Simulation summary

Crystal & Theory & Remark & Adsorption energy of the atom from vacuum, after it has incorporated into or reconstructed the surface [eV] \\
\hline
Fe adatom at a close-packed Ag(100) step & r2SCAN+rVV10 & this method missed its lab check on metal adatoms; one such structure, met by chance & -3.098 \\